Simulation summary

Q: What does PBE give for SmZn<sub>4</sub> (#139) (remark: 4f levels left out)?
A: The computed band gap is 0.00 eV.

Q: What does HSE06 give for K<sub>4</sub>BaS<sub>3</sub> (#194)?
A: The computed band gap is 3.25 eV.